copper (Fm3̄m), ordered substitutional alloy with Ni occupying 1/16 of the Cu sites, neutral Cu₁₅Ni cell with Im-3m symmetry, [110] tension, lateral contraction and shears free to relax | RPBE (remark: not checked against measurements; earlier instabilities weren't tested) | ideal tensile strength (first peak of the true stress) 4.75 GPa | engineering tensile strain at the peak stress 7.5 % | change in the ideal tensile strength from the pure host's 7.1 %
germanium (Fd3̄m), ordered substitutional alloy with Ga occupying 1/16 of the Ge sites, Ge₁₅Ga (R3m), uncharged cell, stretched in the [111] direction with all other strains free to relax | PBEsol (remark: not checked against measurements; earlier instabilities weren't tested) | ideal tensile strength (first peak of the true stress) 13.9 GPa | engineering tensile strain at the peak stress 16.9 % | change in the ideal tensile strength from the pure host's 2.1 %
tetragonal tin(IV) oxide (P4₂/mnm), rutile-type, tension parallel to [100] (other stress components fully relaxed) | RPBE (remark: the same calculation in r2SCAN missed its lab check; in r2SCAN an instability sets in before the peak) | ideal tensile strength (first peak of the true stress) 18.2 GPa
Ni3Si (Pm-3m), L12 structure, in tension along [111], other stresses relaxed | PBEsol (remark: the same calculation in r2SCAN missed its lab check; in r2SCAN an instability sets in before the peak) | ideal tensile strength (first peak of the true stress) 35.6 GPa
perfect crystal of C11b MoSi2, uniaxial tension normal to (112) at 0 K, lateral lattice fixed, no shear, minimal cell (slip suppressed) | RPBE (remark: not checked against measurements) | ideal tensile strength (the highest normal stress) 32.6 GPa
hexagonal Ti₂AlN (P6₃/mmc), MAX phase, uniaxial tension along [101̄0], all other stress components relaxed | RPBE (remark: the same calculation in r2SCAN missed its lab check) | ideal tensile strength (first peak of the true stress) 22.0 GPa
orthorhombic Rh₂Si (Pnma), isostructural with Co₂Si, axes chosen so that b < a < c, pulled parallel to [100], only the axial stress nonzero | PBEsol (remark: the same calculation in r2SCAN missed its lab check) | ideal tensile strength (first peak of the true stress) 14.1 GPa
tetragonal diplatinum silicide (I4/mmm), tensile axis ∥ [001], all other σ_ij = 0 | r²SCAN (remark: this method missed its lab check; in r2SCAN an instability sets in before the peak) | ideal tensile strength (first peak of the true stress) 35.3 GPa | ratio of the ideal strength to the Young's modulus 0.210
molybdenum (Im3̄m), ordered substitutional alloy with Zr occupying 1/16 of the Mo sites, charge-neutral Mo₁₅Zr cell with Pm-3m symmetry, uniaxial tensile loading along [100], all other stress components relaxed to zero | r²SCAN (remark: not checked against measurements; earlier instabilities weren't tested) | ideal tensile strength (first peak of the true stress) 28.7 GPa | engineering tensile strain at the peak stress 12.5 % | change in the ideal tensile strength from the pure host's -9.1 %
hexagonal zinc monoxide (P6₃mc), wurtzite, [0001] tension under constant 2 GPa hydrostatic tensile stress, other stress components relaxed, stress and strain relative to the hydrostatic state | r²SCAN (remark: not checked against measurements) | ideal tensile strength (first peak of the true stress) 24.7 GPa | engineering tensile strain at the peak stress 15 %